Calculated properties

DFT (r2SCAN) gives the Hf4GaN2 (130) surface in Cmcm, no. 63 a surface energy σ of 1.73 J/m². DFT (r2SCAN) gives the Mg2Ni3Si Laves phase (01-15) surface (nonmagnetic calculation) a surface energy σ of 1.92 J/m².